First-principles data

| Crystal | System | Method | Remark | Result |
|---|---|---|---|---|
| P4/mmm SrNb4O6(001)/P4_2/nmc HfO2(001) interface | - | r²SCAN+rVV10 with HSE06 band edges | this method failed a lab check: a barrier's change between two metals on one substrate | Φ_Bn 1.31 eV; Φ_Bp 5.00 eV |
| P6_3/mmc Cr2AlC(0001)/P2_1/c LaTaO4(001) interface | - | r²SCAN+rVV10 with HSE06 band edges | this method failed a lab check: a barrier's change between two metals on one substrate | Φ_Bn 1.26 eV; Φ_Bp 3.74 eV |
| ZnO(0001) covered by Mg2Er | - | r²SCAN with HSE06 band edges | this method failed its lab check; 4f levels left out | Φ_Bn -0.14 eV; Φ_Bp 2.64 eV |
| IrGe on GaAs(001) | - | r²SCAN with HSE06 band edges | this method failed a lab check: a barrier's change between two contacts on one III–V crystal; this method failed a lab check: a barrier's change between two nitrides or other such compounds on Si or Ge | Φ_Bn 0.75 eV; Φ_Bp 0.48 eV |
| Ir occupying the Ti site at the junction of C49 TiSi2(131) with Si(111) | 1.3×10¹⁴ per cm² | r2SCAN | another sort of site lies lower; an idealized interface; this method failed its lab check | barrier height for electrons (Φ_B,n) 0.56 eV; p-type Schottky barrier height 0.22 eV |
| Si(110) covered by La2Sb | - | r²SCAN with HSE06 band edges | this method failed its lab check | Φ_Bn 0.43 eV; Φ_Bp 0.69 eV |
| MoSi2/Si interface with MoSi2(110) ∥ Si(001) | - | HSE06 | an idealized interface; the same calculation in r2SCAN failed its lab check | barrier height for electrons (Φ_B,n) 0.82 eV; p-type Schottky barrier height 0.33 eV |
| 6H-SiC(0001) covered by Yb | - | r²SCAN with HSE06 band edges | this method failed its lab check | Φ_Bn 1.23 eV; Φ_Bp 1.68 eV |
| C54-TiSi2(311)//Si(111) interface, Co on Ti site | 1.3×10¹⁴ per cm² | HSE06 | another sort of site lies lower; an idealized interface; the same calculation in r2SCAN failed its lab check | barrier height for electrons (Φ_B,n) 0.48 eV; p-type Schottky barrier height 0.67 eV |
| F-terminated diamond(110) covered by Ni2Si | - | r²SCAN with HSE06 band edges | this method failed its lab check | Φ_Bn 1.01 eV; Φ_Bp 4.29 eV |
| In2AsP(110) covered by Yb3Si5 | - | r²SCAN with HSE06 band edges | this method failed a lab check: a barrier's change between two contacts on one III–V crystal; this method failed a lab check: a barrier's change between two nitrides or other such compounds on Si or Ge | Φ_Bn -0.13 eV; Φ_Bp 0.88 eV |
| Mg2Au on Ga2AsSb(001) | - | r²SCAN with HSE06 band edges | this method failed its lab check | Φ_Bn -0.04 eV; Φ_Bp 0.45 eV |